We ran transition-state theory on r2SCAN-D4//PBE0-D3(BJ) on the gas-phase reaction Se(NEt2)2 + H2O → Se(NEt2)(OH) + HNEt2 (remark: not checked against measurements; the barrier from the reactants' complex may be much higher) and found that its log10(k_obs/s⁻¹) under pseudo-first-order conditions, 100 Pa co-reactant, 200 °C is -8.1, its log10(k_obs/s⁻¹) under pseudo-first-order conditions, 100 Pa co-reactant, 300 °C is -6.3 and its log10(k_obs/s⁻¹) under pseudo-first-order conditions, 100 Pa co-reactant, 400 °C is -5.0.
We ran transition-state theory on PBE0-D3(BJ) on the gas-phase reaction Fe(Me-amd)3 + H2O → Fe(OH)(Me-amd)2 + HMe-amd (Me-amd: N,N'-dimethylacetamidinato) (remark: not checked against measurements; the saddle lies below the separated products; a ground state's spin is unsure; the barrier from the reactants' complex may be much higher) and found that its log10(k_obs/s⁻¹) under pseudo-first-order conditions, 100 Pa co-reactant, 200 °C is 0.9, its log10(k_obs/s⁻¹) under pseudo-first-order conditions, 100 Pa co-reactant, 300 °C is 1.0 and its log10(k_obs/s⁻¹) under pseudo-first-order conditions, 100 Pa co-reactant, 400 °C is 1.0.
We ran transition-state theory on ωB97M(2)//PBE0-D3(BJ) on the gas-phase reaction AlMe3 + H2O → AlMe2(OH) + CH4 (remark: not checked against measurements; the reactants first form a complex; the barrier from the reactants' complex may be much higher) and found that its log10(k_obs/s⁻¹) under pseudo-first-order conditions, 100 Pa co-reactant, 200 °C is 3.1, its log10(k_obs/s⁻¹) under pseudo-first-order conditions, 100 Pa co-reactant, 300 °C is 3.1 and its log10(k_obs/s⁻¹) under pseudo-first-order conditions, 100 Pa co-reactant, 400 °C is 3.1.
We ran transition-state theory on PBE0-D3(BJ) on the gas-phase reaction SiMe3(NHSiMe3) + HF → SiMe3F + SiMe3(NH2) (remark: not checked against measurements; the barrier from the reactants' complex may be much higher) and found that its log10(k_obs/s⁻¹) under pseudo-first-order conditions, 100 Pa co-reactant, 200 °C is -2.7, its log10(k_obs/s⁻¹) under pseudo-first-order conditions, 100 Pa co-reactant, 300 °C is -1.9 and its log10(k_obs/s⁻¹) under pseudo-first-order conditions, 100 Pa co-reactant, 400 °C is -1.3.